Co8V (I4/mmm), (110)-oriented surface, 5.2 Å film by PBEsol (remark: doubtful) => N(E) within ~0.2 eV of EF 1.573 states/eV per atom, electron spin polarization in an energy window around EF -70.82 %, highest spin moment of any atom 1.623 μB
Y5SnSe4 (I4/m), (100) surface, 13.7 Å film by PBEsol => WF 2.98 eV